When C13H16N6O [P-1] is calculated with r²SCAN+rVV10 shifted to the HSE06 gap, the long-wavelength refractive index is 1.77, the high-frequency relative permittivity is 3.14, the refractive index at 589 nm is 1.82, the double refraction at long wavelengths is 0.292, the birefringence at 589 nm is 0.340 and the ν_d is 23.

We ran r²SCAN+U shifted to the HSE06 gap on Mn3W(PO4)6 [R3, rhombohedral] and found that its long-wavelength refractive index is 1.99, its high-frequency relative permittivity is 3.96, its refractive index at 589 nm is 2.09, its double refraction at long wavelengths is 0.010, its birefringence at 589 nm is 0.012 and its ν_d is 11.

When Cd2ZnAsI3 [Pm, monoclinic] is calculated with r²SCAN+rVV10 shifted to the HSE06 gap, the long-wavelength refractive index is 2.33, the high-frequency relative permittivity is 5.42, the refractive index at 589 nm is 2.56, the double refraction at long wavelengths is 0.029, the birefringence at 589 nm is 0.108 and the direct absorption onset at α = 1 μm⁻¹ is 1.99 eV.

We ran r²SCAN+rVV10 shifted to the HSE06 gap on SnN2I2 [C2/m, monoclinic] and found that its long-wavelength refractive index is 2.28, its high-frequency relative permittivity is 5.19, its refractive index at 589 nm is 2.48, its double refraction at long wavelengths is 0.131, its birefringence at 589 nm is 0.180 and its ν_d is 7.6.